[ωB97M-V//ωB97X-D3(BJ)] gas-phase dissociation CoCl2(NMe3)⁻ → CoCl(NMe3)⁻ + Cl (remark: not checked against measurements): 0 K dissociation energy = 5.52 eV